When the reaction MoCp2Cl2* → Mo(cyclo[CCHCHCHCH])CpCl2* + H* on Mo(110) precovered with 9.1 NH per nm² (surface cell area 1.75 nm²) is calculated with RPBE//rev-vdW-DF2 (remark: the layer has a lower arrangement that the search missed; the layer rearranges into a higher form than its reference, and a lower one may exist; the barrier may be too low, as DFT didn't follow the whole path; any barrier to entering the layer is left out), the energy of the activated complex relative to the reactant in the gas phase is 1.98 eV.
When the formation of 2 NH$_2$* from N$_2$H$_4$* on Ir(211) with acac preadsorbed at an areal density of 1.6 nm⁻² (1.82 nm² cell, acac: acetylacetonate) is calculated with rev-vdW-DF2 (remark: this method missed its lab check on clean surfaces' barriers; the layer has a lower arrangement that the search missed; the layer rearranges into a higher form than its reference, and a lower one may exist; the search may have missed a lower arrangement of the layer; any barrier to entering the layer is left out), the energy of the activated complex relative to the reactant in the gas phase is -1.81 eV.
We ran optB88-vdW//rev-vdW-DF2 on the reaction RuCp2* → Ru(Cp)* + (Cp)* on Ru(0001) precovered with 3.8 CO per nm² (surface cell area 1.59 nm²) (remark: the same calculation in rev-vdW-DF2 missed its lab check on clean surfaces' barriers; any barrier to entering the layer is left out; the saddle is mainly another motion than the bond's breaking) and found that its energy of the activated complex relative to the reactant in the gas phase is -0.09 eV.